Simulation summary

Crystal	Symmetry	System	Method	Remark	Result
tetragonal Rb2TeCl2Br4	I4/m	-	r²SCAN	-	lowest zone-center optical phonon frequency (negative if imaginary) -26.99 cm⁻¹
rhombohedral cadmium lead sulfide CdPbS2	R3m	-	AM05+U	-	volume 29.4 Å3/atom
1T-zirconium ditelluride	P-3m1	uniaxial strain ∥ [1-100]: +4.5%, transverse dimensions constant	r²SCAN+D3(BJ)	without LO-TO splitting	highest-frequency Γ mode without LO–TO splitting 207 cm⁻¹
tetragonal La-In compound LaIn3	I4/mmm	-	r²SCAN	-	product of resistivity and electron mean free path in the ab plane 13.12 10⁻¹⁶ Ω m²; ρλ figure of merit for c-axis transport 11.06 10⁻¹⁶ Ω m²
InAu2AsS4	P1	at 4 GPa	r²SCAN	-	lowest zone-center optical phonon frequency (negative if imaginary) 46.43 cm⁻¹; mean clamped-ion dielectric constant 10.63; polarization-averaged long-wavelength refractive index 3.260
KGaSnS4	I-4	+1.5% biaxial strain in the (001) plane, other dimensions held	r²SCAN	-	strain-induced change in total energy 2.300 meV atom⁻¹; mean in-plane stress σ∥ (positive = tensile) 0.838 GPa
cubic LuBa2PO6	Fm-3m	-	DFT-LDA	doubtful	hole eff. mass (directional harmonic avg.) 1.821 m_0
Ti2SiSb3	P-4m2	-	SevenNet-l3i5 (machine-learned potential)	without LO-TO splitting	highest-frequency Γ mode without LO–TO splitting 252 cm⁻¹
tetragonal magnesium mercury sulfide MgHg3S4	I-42m	-	GGA-PBEsol	-	lowest zone-center optical phonon frequency (negative if imaginary) 27.57 cm⁻¹; directionally averaged lattice thermal conductivity κL at room temperature 1.040 W/(m K); lattice thermal conductivity κ⊥ (normal to c) at room temperature 1.061 W/(m K); directionally averaged lattice thermal conductivity at room temperature without isotope scattering 1.047 W/(m K)
trigonal Ir-Ga compound Ir2Ga3	P-3m1	-	PET-OMat-S (machine-learned potential)	-	volume 16.3 Å3/atom
trigonal Pd-Ni-In compound PdNiIn3	P3m1	-	HSE	doubtful: it includes the strain energy of another functional's geometry	E_form -0.44 eV/atom
tetragonal CdAuAgGeTe4	I-4	-	SevenNet-l3i5 (machine-learned potential)	-	volume 33.1 Å3/atom